First-principles data

r²SCAN run on Mn₃ZnC (space group Pm-3m, #221), +2.4% (110) biaxial strain finished: net magnetic moment μ = 2.0 μ_B/atom [measured: unstrained Mn3ZnC (perovskite, Pm-3m): saturation moment per atom = 0.948 μB (ferromagnetic, per Mn atom)]